DFT results

Crystal	Symmetry	Case	Functional	Remark	Result
4H-SiC	P63mc	Mg_Si-O_C complex, 4H polytype, charge +1, spin 1/2, on the hexagonal site of C and the quasi-cubic site of Si, about C1 symmetry, nucleus: Si with 4 C at 1.85 to 1.89 Å, 1.85 Å from the atom with the most spin, the lower in isotropic coupling's size of 2 such	r²SCAN on HSE06 geometries	-	N↑ − N↓ in the atom's Voronoi cell -0.002 electrons
ferroelectric orthorhombic HfO2	-	Sc_Hf-H_i complex, charge -1, spin 1/2, about C1 symmetry, nucleus: Sc with 7 O at 2.11 to 2.31 Å and 1 H at 2.39 Å, part of the defect, 2.39 Å from the atom with the most spin	HSE06	this charge is never the stable one; the electron may be partly the host's own	N↑ − N↓ in the atom's Voronoi cell 0.003 electrons; d-orbital spin population in the atom's PAW sphere 0.003 electrons